DFT results

formula & space group & system & theory & remark & result & expt. \\
\hline
Al2PAs & R3m & - & PBE & - & calculated band gap 1.38 eV & - \\
zinc-blende CdSe & F-43m & at 2 GPa & Stillinger-Weber (force field) & without LO-TO splitting & highest zone-center phonon 268 cm⁻¹ & CdSe (zincblende, F-43m) at ambient pressure: zone-centre TO phonon = 169 cm⁻¹ (300 K) \\
CuInS$_{2}$ (copper indium sulfide) & P3m1 & - & PBEsol & - & density 4.840 g/cm³; mean distance to the nearest neighbour 2.326 Å; lattice constant a 3.872 Å; lattice constant c 6.408 Å; shortest distance from Cu to another atom 2.285 Å & CuInS2 (chalcopyrite, I-42d): density = 4.75 g/cm³ \\
SrPbSn$_{2}$O$_{6}$ & I$\bar{4}$2m & - & SevenNet-0 (machine-learned potential) & without LO-TO splitting & highest zone-center phonon 714 cm⁻¹ & - \\
MgHgTe$_{2}$ & P3m1 & - & PBE & - & lowest optical phonon at the zone centre (negative if imaginary) 27.39 cm⁻¹ & - \\
NiSiN$_{2}$ & P3m1 & [11$\bar{2}$0]–[0001] shear strain: +4.5% & r2SCAN & doubtful: it includes the strain energy of another functional's geometry & energy relative to the unstrained cell 3.957 meV/atom & - \\
LiNbO$_{3}$ (LN) & Amm2 & - & MACE-MPA-0 (machine-learned potential) & - & formation energy -2.55 eV per atom & LiNbO3 (R3c): formation enthalpy = -2.774 eV/atom \\
CoCu$_{2}$Al & Cmmm & - & SevenNet-l3i5 (machine-learned potential) & - & shear modulus (Hill average) 54.41 GPa; Young's modulus (Hill average) 146.8 GPa; Poisson's ratio (Hill average) 0.349; longitudinal speed of sound in a polycrystal 5.699 km/s; transverse speed of sound in a polycrystal 2.744 km/s; elastic Debye temperature 398.5 K & - \\